Calculations on Ru–TMM bond scission on Ru(10-15) (Ru(TMM)(CO)* → Ru(CO)* + TMM*) (tmm: trimethylenemethane) with rev-vdW-DF2 (remark: this method puts whole depositions too far uphill) yield a reaction energy with each species adsorbed separately of 0.01 eV.

Calculations on the ligand transfer F* + Al(CH3)3 → CH3* + AlF(CH3)2, which hands CH3 to a top Al atom (originally bonded to 3 O and 3 F) on fluorinated alpha-Al2O3(0001), 15.3 F/nm² (1.37 nm² supercell) with HSE06-D3(BJ)//r2SCAN+rVV10 (remark: r2SCAN+rVV10 missed its lab check on barriers; a surface atom is also pulled from its site) yield a barrier height measured from the adsorbed state of 1.51 eV, a transition-state energy relative to the separated reactants of 1.02 eV and a backward barrier from the adsorbed product state of 0.72 eV.

Calculations on the gas-phase dissociative electron attachment e⁻ + Al(allyl)2 → Al(allyl) + allyl⁻ with CCSD(T)//ωB97X-D3(BJ) (remark: not checked against measurements) yield a 0 K thermochemical limit for the reaction of 0.69 eV.

With hybrid DFT (HSE06), we obtain for La substituting for Hf (La_Hf) in monoclinic HfZrO4 [Pc] (polar orthorhombic phase, Hf and Zr in alternate (001) planes, charge 0, spin 1/2, about C1 symmetry, nucleus: Zr with 7 O at 2.03 to 2.27 Å, 2.27 Å from the atom with the most spin) (remark: a lower, rearranged state exists; the defect's images may have set the spin's place; the isotropic part is numerically unsure by about 3 MHz; the isotropic part lacks core polarization) a ⁹¹Zr hyperfine interaction tensor eigenvalue closest to zero of 3.44 MHz, a zirconium-91 principal hyperfine coupling (intermediate in magnitude) of 4.97 MHz and a zirconium-91 principal hyperfine coupling (largest in magnitude) of 5.32 MHz.

With PBE0-D3(BJ)/SMD//B3LYP-D4 with no outer waters and a literature proton hydration energy, we obtain for the aqueous equilibrium [Fe(C2H7O7P2)(OH)(H2O)4]⁺ ⇌ [Fe(C2H6O7P2)(OH)(H2O)3] + H2O + H⁺ (ligand, in any protonation state: 1-hydroxyethane-1,1-diphosphonate) (remark: the same calculation in ωB97M-V/SMD missed its lab check; the method's mean absolute error on like measurements is 4.1 log units) a −log₁₀ Ka (T = 25 °C) of -1.1.

With r2SCAN ΔSCF on r2SCAN+rVV10 geometries, we obtain for an F atom (in C2HF3O2; bonded to C; one of 3 alike) of reacted CF3COOH (inserted into a surface Si-Si bond) on OH/H-terminated Si(100)-(2×1) (one of each per dimer, all OH on the same side of the dimer row) (at a coverage of 0.85/nm²) (remark: not checked against measurements; other products may be lower) a F 1s CLS vs. C-bonded F in gas-phase CF3COOH of -1.98 eV, an initial-state F 1s chemical shift referenced to C-bonded F in the free CF3COOH molecule of -0.41 eV and a screening term in ΔEB(F 1s) relative to C-bound F in CF3COOH(g) of -1.57 eV.

With scalar-relativistic Hartree-Fock, we obtain for an isolated pair of neutral Mg and Se atoms (lowest electronic state found, relative to the separate atoms) (remark: not checked against measurements) an interatomic potential energy U(r) at r = 0.5 Å of 835.4 eV, an interatomic potential energy U(r) at r = 0.6 Å of 490.5 eV, an interatomic potential energy U(r) at r = 0.7 Å of 285.9 eV, an interatomic potential energy U(r) at r = 0.8 Å of 170.8 eV, an interatomic potential energy U(r) at r = 0.9 Å of 106.8 eV and an interatomic potential energy U(r) at r = 1 Å of 70.02 eV.

With a collision-limit estimate on ωB97M(2)//PBE0-D3(BJ), we obtain for the gas-phase reaction SeCl(NiPr2) → SeCl + NiPr2 (remark: not checked against measurements) a log10(k∞,max/s⁻¹) at 200 °C of -7.2, a log10(k∞,max/s⁻¹) at 300 °C of -2.7 and a log10(k∞,max/s⁻¹) at 400 °C of 0.5.

With HSE06 (relaxed in HSE06), we obtain for interstitial hydrogen in amorphous gallium zinc oxide (Ga:Zn = 2:1) (remark: a learned potential made the glass; not checked against measurements; leaves out levels buried in the valence band; some of its traps are shallow in r2SCAN, and may ionise in a larger cell) a standard deviation over sites of the filled Kohn-Sham defect level (charge -1, as a hydroxyl beside two trapped electrons) of 0.43 eV.

With r2SCAN+rVV10, we obtain for polar orthorhombic Hf0.5Zr0.5O2 with Ti substituting for 9.38% of the cations (zero external stress, random alloy modelled by one Zr15Hf14Ti3O64 SQS) an ECN of Ti of 5.6, an average length of bonds to Ti of 1.990 angstrom, an ECN of Hf of 6.7, an average length of bonds to Hf of 2.127 angstrom, an ECN of Zr of 6.7 and an average length of bonds to Zr of 2.141 angstrom.

Calculations on the Si(NH2)3⁻ + NH2 channel of dissociative attachment to Si(NH2)4 in the gas phase with PBE0-D3(BJ)//ωB97X-D3(BJ) (remark: not checked against measurements) yield a 0 K thermochemical limit for the reaction of 4.04 eV.

Calculations on amorphous Al2O3 on amorphous Si3N4 (interface #1) with DFT (r2SCAN) (remark: one small model of the interface; the same calculation in HSE06 missed its lab check) yield a valence band offset, VBM of amorphous Si3N4 minus VBM of amorphous Al2O3 of 2.41 eV and a conduction band step going from amorphous Si3N4 up to amorphous Al2O3 of -1.59 eV.